DFT results

According to HSE06, Ta₄Ir₅P₅ (I4̄, no. 82) has a theoretical density of 12.36 g/cc, a mean nearest-neighbor separation of 2.477 angstrom, a lattice parameter along the a axis of 9.170 angstrom, a lattice constant c of 5.879 angstrom and a mean first-shell distance at the P site of 2.733 angstrom.
According to SOGGA, Al2PAs (R-3m) has a formation enthalpy of -0.12 eV per atom.
According to revTPSS, Ta₅Ru (Cmmm, no. 65) (under +4.5% shear between [010] and [100]) has a density of states within about 0.2 eV of the Fermi energy of 0.744 states/eV per atom.
At the rVV10 level, Al₇As₄Sb₃ (R3, no. 146) (ε_[0001] = +2.4%, uniaxial) shows a mean atomic volume of 26.9 Å3/atom.